tetragonal AlAgSiSe4 (I-4) | HSE06 hybrid DFT | theoretical band gap 2.87 eV
Ag2BC2 (I4/mmm) | r2SCAN meta-GGA (remark: without LO-TO splitting) | top optical phonon 1485 cm-1
Sr3PbSe4 (Pmmm) | GAM (remark: doubtful: it includes the strain energy of another functional's geometry) | energy of formation -1.37 eV/atom
orthorhombic GaSc2P (Cmcm), ε_biax = +0.5% in the (001) plane | r2SCAN meta-GGA (remark: without LO-TO splitting) | top optical phonon 361 cm-1
cubic ZnRu2W (Fm-3m), at p = 10 GPa | r2SCAN meta-GGA | lowest optical phonon at the zone centre (negative if imaginary) 154.9 cm⁻¹
rhombohedral TaLaSr2O6 (R-3) | GAM | volume 15.7 Å³/atom
tetragonal RuCoSrGe2 (I-4m2) | DFT (PBEsol) | elastic constant C33 114.5 GPa | elastic constant C44 63.74 GPa | Drude plasma energy (mean over directions) 3.417 eV | Drude plasma energy (in the basal plane) 2.869 eV | Drude plasma energy (along c) 4.310 eV | resistivity times mean free path, ρλ (mean over directions) 17.55 10⁻¹⁶ Ω m²
stannite Cu2CdSiTe4 (I-42m), +2% biaxial strain in the (110) plane | HISS+SOC | theoretical smallest direct gap 1.326 eV | energy relative to the unstrained cell 6.825 meV/atom | mean in-plane stress, positive in tension 1.922 GPa